With MS-PBEl, we obtain for a neutral Sr-on-La antisite in SrLaGe4 (I-4m2) (30-atom cell, from the pure elements) (remark: doubtful: it includes the strain energy of another functional's geometry) a formation energy of 0.7 eV.
With PBEsol, we obtain for a neutral boron-site vacancy in Pt₂Pd₄B (Fddd) (28-atom simulation cell, with respect to the elemental phases) a formation energy of 1.4 eV.
Calculations on neutral antisite silicon on the cobalt sublattice in HfCoSi (P4/nmm) (24-atom simulation cell, with respect to the elemental phases) with r2SCAN yield a formation energy of 0.8 eV.
With BLYP, we obtain for the neutral hydrogen interstitial in Heusler ZrAu₂In (32-atom simulation cell, with respect to the elemental phases) (remark: doubtful: it includes the strain energy of another functional's geometry) a formation energy of 1.5 eV.
Calculations on neutral antisite bismuth on the arsenic sublattice in Sc₄AsSb₂Bi (P2/m) (32-atom simulation cell, with respect to the elemental phases) with r2SCAN yield a formation energy of 1.3 eV.
With HSE06, we obtain for a neutral indium-site vacancy (next to 6 Ca and 3 Zn) in CaZnIn (P31m) (27-atom simulation cell, with respect to the elemental phases) (remark: doubtful: it includes the strain energy of another functional's geometry) a formation energy of 0.6 eV.
Calculations on a neutral hafnium-site vacancy in HfTiSnS₆ (P3m1) (36-atom simulation cell, with respect to the elemental phases) with r2SCAN+D3(BJ) (remark: doubtful) yield a formation energy of 9.9 eV.
With PBEsol, we obtain for neutral antisite manganese on the thallium sublattice in Tl₂CdMnF₆ (Fm3̄m) (30-atom simulation cell, with respect to the elemental phases) a formation energy of 2.6 eV.
With PET-OMAD-S (machine-learned potential), we obtain for neutral antisite ruthenium on the aluminum sublattice (next to 4 Al, 2 Ru and 8 Ti) in Ti₄TaRu₃Al₂ (P4mm) (40-atom simulation cell, with respect to the elemental phases) a formation energy of -1.0 eV.
With SevenNet-0 (machine-learned potential), we obtain for the neutral oxygen interstitial in Zr₃C₂Si (P6₃/mmc) (36-atom simulation cell, with respect to the elemental phases) a formation energy of -2.7 eV.
Calculations on a neutral indium-site vacancy (site 6 of 6) in In₆N₅As (P3m1) (36-atom simulation cell, with respect to the elemental phases) with r2SCAN yield a formation energy of 5.1 eV.
Calculations on a neutral nickel-site vacancy (4-fold site) in AuNi₅Se₈ (F4̄3m) (28-atom simulation cell, with respect to the elemental phases) with PET-OMat-S (machine-learned potential) yield a formation energy of 0.5 eV.